[r2SCAN] PrRu2P2 (I4/mmm, No. 139): N(E) within ~0.2 eV of E_F = 0.536 states/eV per atom, spin polarization near E_F = 27.78 %, largest on-site spin moment = 1.994 Bohr magnetons
[LDA] Au4Ag3In2, (001) film, ≈8-Å-thick layer with the outermost Ag substituted by Sn, indices in the ordered crystal's lattice basis: N(E) within ~0.2 eV of E_F = 0.367 states/eV per atom
[vdW-DF-cx] AgAl3 (Pmmn, No. 59): N(E) within ~0.2 eV of E_F = 0.296 states/eV per atom
[PBEsol] PuIn (P4/mmm, No. 123): N(E) within ~0.2 eV of E_F = 2.381 states/eV per atom, Fermi velocity averaged over the Fermi surface = 1.677 10⁵ m/s, spin polarization near E_F = 81.57 %, largest on-site spin moment = 5.185 Bohr magnetons
[LDA] Nb3Ru(001) slab (Cmcm, No. 63), 4.5-Å-thick slab: N(E) within ~0.2 eV of E_F = 1.312 states/eV per atom
[HSE06] HgTl (Pm-3m, No. 221): N(E) within ~0.2 eV of E_F = 0.467 states/eV per atom, Fermi velocity averaged over the Fermi surface = 12.46 10⁵ m/s
[LDA] RuAl8, (100) film, film thickness ~13 Å, {110}-oriented with respect to the parent cubic axes, Ga in place of the outermost Al: N(E) within ~0.2 eV of E_F = 0.429 states/eV per atom
[HSE06] CrIr2Zn(110) slab (P4/mmm, No. 123), 3.8-Å-thick slab: N(E) within ~0.2 eV of E_F = 0.850 states/eV per atom
[WC] Mo2GaC, (10-10) film, slab thickness of about 8 Å: N(E) within ~0.2 eV of E_F = 0.820 states/eV per atom
[r2SCAN] RhPtGe2(010) slab (Pmn21, No. 31), 5.5-Å-thick slab: N(E) within ~0.2 eV of E_F = 0.597 states/eV per atom
[r2SCAN+rVV10] CrGeO4(100) slab (I41md, No. 109), 9.3-Å-thick slab: N(E) within ~0.2 eV of E_F = 0.204 states/eV per atom, spin polarization near E_F = 100 %, largest on-site spin moment = 2.261 Bohr magnetons
[PBEsol] VNi2Zn (P4/mmm): N(E) within ~0.2 eV of E_F = 0.652 states/eV per atom, Fermi velocity averaged over the Fermi surface = 3.852 10⁵ m/s, Voigt–Reuss–Hill shear modulus = 86.55 GPa, E_VRH = 226.5 GPa, C11 = 332.1 GPa, C12 = 96.21 GPa
[r2SCAN+SOC] Fe (R-3m), (0001) surface, 7.7 Å film: N(E) within ~0.2 eV of E_F = 1.232 states/eV per atom, largest on-site spin moment = 2.748 Bohr magnetons, magnitude of the largest atomic orbital magnetic moment = 0.049 Bohr magnetons
[HSE03] TiTa4Mo5(101) slab (P4/mmm, No. 123), 9.4-Å-thick slab (remark: doubtful): N(E) within ~0.2 eV of E_F = 0.730 states/eV per atom
[PBEsol] ZrTaC, (110) film, slab thickness of about 9 Å, surface indexed in the ordered cell: N(E) within ~0.2 eV of E_F = 0.741 states/eV per atom
[r2SCAN] VNiGe (P21/m), (001) surface, 13.4 Å film: N(E) within ~0.2 eV of E_F = 0.730 states/eV per atom
[rMS-RPBEl] PuOs2Si2 (I4/mmm, No. 139): N(E) within ~0.2 eV of E_F = 1.617 states/eV per atom, spin polarization near E_F = 64.77 %, largest on-site spin moment = 4.945 Bohr magnetons
[HSEsol] TiPd3(100) slab (I4/mmm, No. 139), 3.9-Å-thick slab: N(E) within ~0.2 eV of E_F = 0.544 states/eV per atom
[PBEsol] MnPdNiGa(100) slab (I-4m2, No. 119), 3.8-Å-thick slab: N(E) within ~0.2 eV of E_F = 0.506 states/eV per atom, largest on-site spin moment = 3.946 Bohr magnetons
[r2SCAN] HfZrAuAg (P4mm), (110) surface, 12.2 Å film: N(E) within ~0.2 eV of E_F = 0.614 states/eV per atom
[v2-sregTM] Ca5LaN4 (C2/m, No. 12): N(E) within ~0.2 eV of E_F = 0.251 states/eV per atom
[PBEsol] ErAgTe2 (P-421m): N(E) within ~0.2 eV of E_F = 1.494 states/eV per atom, spin polarization near E_F = -77.02 %, largest on-site spin moment = 2.587 Bohr magnetons
[PBEsol] TaCoNi(100) slab (I4mm, No. 107), 6.2-Å-thick slab: N(E) within ~0.2 eV of E_F = 0.960 states/eV per atom, spin polarization near E_F = -14.52 %, largest on-site spin moment = 0.744 Bohr magnetons
[vdW-DF] Ir3Zn(100) slab (I4/mmm, No. 139), 3.8-Å-thick slab: N(E) within ~0.2 eV of E_F = 0.916 states/eV per atom
[HSE06] HfZrAsP(11-20) slab (P-6m2, No. 187), 5.5-Å-thick slab: N(E) within ~0.2 eV of E_F = 0.302 states/eV per atom
[HSE12s] La3Ir3Ga2(010) slab (Cmcm, No. 63), 11.8-Å-thick slab: N(E) within ~0.2 eV of E_F = 0.426 states/eV per atom
[r2SCAN+rVV10] MgY3Ir2 (P4/mmm, No. 123): N(E) within ~0.2 eV of E_F = 0.541 states/eV per atom
[PBEsol] Ti2NbCo(110) slab (P4/mmm, No. 123), 4.2-Å-thick slab: N(E) within ~0.2 eV of E_F = 1.201 states/eV per atom
[LDA] MgAgCu (P4/nmm): N(E) within ~0.2 eV of E_F = 0.311 states/eV per atom
[HSE06] LaAu2GaSi(100) slab (P4/nmm, No. 129), 4.3-Å-thick slab: N(E) within ~0.2 eV of E_F = 0.610 states/eV per atom
[v2-sregTM] FeCo2Pt, (100) film, approximately 7 Å thick, with Ru on the outermost Fe sites: N(E) within ~0.2 eV of E_F = 0.799 states/eV per atom, spin polarization near E_F = -40.12 %, largest on-site spin moment = 2.861 Bohr magnetons
[PBEsol] BaPt4Al4, (101) film, about 8 Å thick (on the ordered crystal's own axes) (remark: doubtful): N(E) within ~0.2 eV of E_F = 0.412 states/eV per atom